Al4B6O15 (space group R3) by GW (G₀W₀@r2SCAN) => calculated band-gap energy 9.35 eV